First-principles data

CdZnSSe [P3m1], (11-20) surface, 4.1 Å film by DFT (PBE) -> conduction band minimum below the vacuum level 3.61 eV
SnNiRuSi [Pmn2$_{1}$] by DFT (PBEsol) -> D(E) averaged from about 0.4 eV below to about 0.4 eV above E$_{F}$ 0.464 states/eV per atom
TiNbSr$_{2}$O$_{6}$ [P4/mmm] by DFT-LDA -> D(E) averaged from about 0.4 eV below to about 0.4 eV above E$_{F}$ 0.192 states/eV per atom
Mg4SSe3 [P-6m2], (11-20) surface, 6.7 Å film by DFT (PBEsol) -> VBM depth below vacuum 5.56 eV
fct PtCo, (110) surface plane, 9.4-Å-thick slab by DFT (PBEsol) -> ⟨d$_{NN}$⟩ 2.570 Å, film thickness (nucleus to nucleus) 7.488 Å, shortest interatomic distance 2.551 Å
In$_{2}$Ga$_{2}$AsSc$_{3}$N$_{8}$ [Pm] by r2SCAN meta-GGA -> volume per atom 13.8 Å^3/atom
NbMnBr$_{6}$ [P$\bar{3}$1m] by vdW-DF-C09 -> G$_{VRH}$ 12.90 GPa, Young's modulus (Voigt–Reuss–Hill average) 31.70 GPa, elastic stiffness coefficient c$_{11}$ 34.60 GPa, elastic stiffness coefficient c$_{12}$ 9.17 GPa, elastic stiffness coefficient c$_{13}$ 7.14 GPa, elastic stiffness coefficient c$_{33}$ 64.78 GPa
zincblende HgSe, (110) surface plane, 17.4-Å-thick slab by Stillinger-Weber (force field) -> surface energy γ 0.53 J m⁻²
Sr$_{2}$Li$_{2}$CTe [Pmn2$_{1}$], (100) surface plane, 4.1-Å-thick slab by DFT (PBEsol) -> conduction band minimum below the vacuum level 2.17 eV
NiAs-type PbPt, (10$\bar{1}$0) surface plane, 11.2-Å-thick slab by SevenNet-0 (machine-learned potential) -> surface energy γ 0.47 J m⁻²
GaIn$_{2}$As$_{3}$ [I$\bar{4}$m2], (100) surface plane, 6.3-Å-thick slab by PET-OMat-S (machine-learned potential) -> surface energy γ 0.49 J m⁻²
C [R-3m], sheet, 3 layers by DFT-LDA -> cleavage energy 0.16 J m⁻²
β-HgS [F-43m], (110) surface, 4.2 Å film by DFT (PBEsol) -> conduction band minimum below the vacuum level 4.32 eV
CdI2-type HfS$_{2}$, isolated sheet, 2-layer stack by rev-vdW-DF2 -> VBM depth below vacuum 6.54 eV
delafossite InAgO$_{2}$, (11$\bar{2}$0) surface plane, 4.9-Å-thick slab by HSEsol -> conduction band minimum below the vacuum level 4.02 eV
B2 AlNi [Pm$\bar{3}$m], (110) surface plane, 6.1-Å-thick slab by DFT (PBE) -> surface energy γ 1.75 J m⁻²